First-principles data

According to PBE0-D3(BJ)//ωB97X-D3(BJ), the gas-phase ion-pair formation e⁻ + IrH(PF3)4 → IrH(PF3)3⁺ + PF3⁻ + e⁻ (remark: not checked against measurements) has a thermodynamic energy threshold E_thr at 0 K of 10.46 eV.